First-principles data

amorphous Ta2O5 with a surface OH density of 4.7 nm⁻², N atom (in C6H19N3OTa; bonded to 2 C and Ta; one of 3 alike) of the adsorbed product of the step O-Ta(NMe2)4* + H2O → O-Ta(NMe2)3(OH)* + HNMe2 (earlier: Ta(NMe2)5 binds at O-H and loses NMe2 as HNMe2), adsorbate coverage of 0.79 per nm² | r2SCAN ΔSCF on r2SCAN+rVV10 geometries (remark: not checked against measurements; one small patch, and a learned potential made the glass; the surface is metastable, as it has a lower form; the product may have lower forms) | core-level N 1s binding-energy shift (relative to N bonded to 2 C and Ta in gaseous Ta(NMe2)5, a mean over 5 such atoms): -0.01 eV | initial-state part of the N 1s shift (relative to N bonded to 2 C and Ta in gaseous Ta(NMe2)5, a mean over 5 such atoms): 0.81 eV | final-state (screening) part of the N 1s shift (relative to N bonded to 2 C and Ta in gaseous Ta(NMe2)5, a mean over 5 such atoms): -0.82 eV